Crystal	System	Theory	Remark	net growth per cycle (GPC) of Rh at 100 °C [atoms/nm²]	net growth per cycle (GPC) of Rh at 200 °C [atoms/nm²]	net growth per cycle (GPC) of Rh at 300 °C [atoms/nm²]	net growth per cycle (GPC) of Rh at 400 °C [atoms/nm²]
Rh growth on Rh(111) by thermal ALD, half-cycle A: RhH(CO)4, half-cycle B: H2O2	doses: 10 Pa for 2 s then 100 Pa for 10 s, with 5 s purges	a mean-field microkinetic model on RPBE//rev-vdW-DF2 (worse than guessing on published processes)	this model missed its lab check; the model has no sink for the precursor's carbon, so any that stays limits growth; unlimited, CVD-like growth from an endless supply of gas	3200	160000	150000	140000